- AlPt3Sc2 [R-3m]: r²SCAN DOS at EF with SOC 0.48 per eV per atom, E_coh (SOC) 5.72 eV atom⁻¹
- GaPtY2 [P21/m]: r²SCAN principal component of the electric field gradient at the gallium site 6.05 ×10²¹ V/m², Ga-site field-gradient asymmetry parameter 0.58, magnitude of the Ga quadrupole coupling constant 25.0 MHz, highest Ga NQR frequency 13.2 MHz